r2SCAN gives C substituting for N at the (11-21) twin boundary in WC-type TaN (one solute atom per 0.66 nm²) (remark: not checked against measurements; the host has moments that may be an artifact) an effect of solute on work of separation, per solute atom, Rice-Wang (positive = cohesion-enhancing, negative = embrittling), ground-state solute site on either fracture surface of -0.36 eV, a ΔW_sep (solute at its lowest-energy fracture-surface site) of -0.09 J/m² and a segregation energy at the free surface for the solute in its preferred site on either fracture surface, zero at a substitutional site in bulk TaN (negative = segregates) of -0.44 eV.

RPBE gives Ru at the Mo(110)/TaN(0001) coincidence interface with Ta-terminated WC-type TaN (one solute atom per 1.05 nm², with TaN strained 1.4% and -0.7% to fit a 15:14 surface-cell match at 0.4° rotation) (remark: the same calculation in r2SCAN missed its lab check; an idealized interface, with no sites tried inside the TaN) a change in ideal work of separation per segregant atom, Rice-Wang thermodynamic model, segregant on the TaN fracture surface (negative if embrittling) of -0.51 eV.

RPBE gives substitutional Co on Si sites at the (131) twin boundary of C54-TiSi2 (boundary solute density of one atom per 0.73 nm², a, b and c assigned from shortest to longest axis) (remark: not checked against measurements) a Rice-Wang strengthening energy per solute atom (positive = strengthening, negative = embrittling), solute left at its as-cleaved site of 0.70 eV.

r2SCAN gives Zn substituting for Al at the Σ3 (111)[1-10] symmetric tilt grain boundary in CsCl-type NiAl (one solute atom per 0.57 nm²) (remark: not checked against measurements; the fracture surfaces are metastable) an effect of solute on work of separation, per solute atom, Rice-Wang (positive = cohesion-enhancing, negative = embrittling), ground-state solute site on either fracture surface of -0.35 eV, a ΔW_sep (solute at its lowest-energy fracture-surface site) of -0.10 J/m² and a segregation energy at the free surface for the solute in its preferred site on either fracture surface, zero at a substitutional site in bulk NiAl (negative = segregates) of -0.34 eV.

r2SCAN gives Hf-doped Σ7 (321)[-111] symmetric tilt grain boundary in bcc Mo (solute coverage of one atom per 0.93 nm²) (remark: only its sign was checked against measurements) a Rice-Wang strengthening energy per solute atom (positive = strengthening, negative = embrittling), solute left at its as-cleaved site of 0.14 eV and a change in work of separation per area, solute retained at the site exposed by cleavage of 0.02 J/m².

r2SCAN gives S at a Σ = 7 (0001) twist boundary in hcp Ru (solute coverage of one atom per 1.33 nm²) (remark: only its sign was checked against measurements) a Rice-Wang strengthening energy per solute atom (positive = strengthening, negative = embrittling), solute left at its as-cleaved site of -1.64 eV and a change in work of separation per area, solute retained at the site exposed by cleavage of -0.20 J/m².

PBEsol gives Sb substituting for Si at the coincidence interface of C54 TiSi2(001) with Ta-terminated WC-type TaN(0001) (1 solute atom/1.38 nm², supercell matching 7:19 surface cells, rotation θ = 4.2°, ε(TaN) = -1.2%, -1.8%, with a < b < c) (remark: the same calculation in r2SCAN missed its lab check; an idealized interface, with no sites tried inside the TaN; the conductor would break within itself first) a change in ideal work of separation per segregant atom, Rice-Wang thermodynamic model, segregant on the TiSi2 fracture surface (negative if embrittling) of -1.01 eV.

RPBE gives substitutional P on the Co site at the Σ3 (112)[1-10] symmetric tilt grain boundary in CoSi2 (fluorite structure) (solute coverage of one atom per 1.04 nm²) (remark: not checked against measurements; a lower, rearranged form isn't counted; the fracture surfaces are metastable) an effect of solute on work of separation, per solute atom, Rice-Wang (positive = cohesion-enhancing, negative = embrittling), ground-state solute site on either fracture surface of -1.88 eV.

r2SCAN gives Ni at the Σ13 (510)[001] symmetric tilt grain boundary in fcc Cu (one solute atom per 0.98 nm²) (remark: only its sign was checked against measurements) an effect of solute on work of separation, per solute atom, Rice-Wang (positive = cohesion-enhancing, negative = embrittling), ground-state solute site on either fracture surface of -0.01 eV and a ΔW_sep (solute at its lowest-energy fracture-surface site) of 0.00 J/m².

RPBE predicts that Mo substituting for Si at the coincidence interface of Si-terminated CoSi2(111) with Ru(0001) (one solute atom per 0.86 nm², matched at 7:13 surface cells, rotated by 5.2°, Ru strained by 2% and 2%) (remark: the same calculation in r2SCAN missed its lab check; an idealized interface, with no sites tried inside the Ru; the conductor would break within itself first) has a Rice-Wang embrittlement energy per solute atom, signed negative for embrittlers and positive for cohesion enhancers, solute ending up on the Ru fracture surface of 2.10 eV.

RPBE predicts that Sn segregated at the Σ9 (114)[1-10] symmetric tilt grain boundary in fcc Rh (solute coverage of one atom per 1.23 nm²) (remark: only its sign in r2SCAN was checked against measurements; the fracture surfaces are metastable) has an effect of solute on work of separation, per solute atom, Rice-Wang (positive = cohesion-enhancing, negative = embrittling), ground-state solute site on either fracture surface of -1.05 eV.

RPBE predicts that tungsten substituted for scandium at the coincidence interface of Al3Sc(111) and oxygen-terminated alpha-quartz SiO2(0001) (one solute atom per 0.87 nm², with SiO2 strained 1.7% and 1.7% to fit a 3:4 surface-cell match at 30° rotation) (remark: the same calculation in r2SCAN missed its lab check; an idealized interface, with no sites tried inside the SiO2; the partner has distorted; a lower structure may exist; the conductor would break within itself first; the fracture surfaces are metastable; the bare oxygen-rich face may have a lower form) has a change in ideal work of separation per segregant atom, Rice-Wang thermodynamic model, segregant on the Al3Sc fracture surface (negative if embrittling) of 0.08 eV.

r2SCAN gives B_Si at the coincidence interface of tetragonal MoSi2(110) with elemental Ti(0001) (solute coverage 1 atom per 0.71 nm², 4:9 coincidence cell, 0.1° rotation, Ti strained 2.8% and 2.5%) (remark: this method missed its lab check; an idealized interface, with no sites tried inside the Ti; a lower structure may exist; a lower, rearranged form isn't counted; the conductor would break within itself first) a change in ideal work of separation per segregant atom, Rice-Wang thermodynamic model, segregant on the MoSi2 fracture surface (negative if embrittling) of 0.76 eV and an areal change in work of separation caused by the solute (negative if embrittling), solute on the MoSi2 fracture surface of 0.17 J/m².

r2SCAN gives Co at a Si site of the [001] Σ5 (210) symmetric tilt grain boundary in C1 (CaF2-type) NiSi2 (solute coverage of one atom per 1.30 nm²) (remark: not checked against measurements; the fracture surfaces are metastable; the cut leaves faces that lie above the crystal's plain ones) an effect of solute on work of separation, per solute atom, Rice-Wang (positive = cohesion-enhancing, negative = embrittling), ground-state solute site on either fracture surface of 0.47 eV, a ΔW_sep (solute at its lowest-energy fracture-surface site) of 0.06 J/m² and a segregation energy at the free surface for the solute in its preferred site on either fracture surface, zero at a substitutional site in bulk NiSi2 (negative = segregates) of 0.02 eV.

r2SCAN gives Sn substituting for Rh at the Σ3 (111)[1-10] symmetric tilt grain boundary in CsCl-type RhAl (one solute atom per 0.61 nm²) (remark: not checked against measurements; the fracture surfaces are metastable) a Rice-Wang strengthening energy per solute atom (positive = strengthening, negative = embrittling), solute left at its as-cleaved site of -2.58 eV, a change in work of separation per area, solute retained at the site exposed by cleavage of -0.67 J/m² and a FS segregation energy of the solute from a substitutional site in bulk RhAl, solute remaining at the site exposed by cleavage (negative = bound) of -5.04 eV.

PBEsol gives Hf segregant at the Σ11 (113)[1-10] STGB in fcc Ir (solute coverage of one atom per 0.86 nm²) (remark: only its sign in r2SCAN was checked against measurements) a Rice-Wang strengthening energy per solute atom (positive = strengthening, negative = embrittling), solute left at its as-cleaved site of -0.12 eV.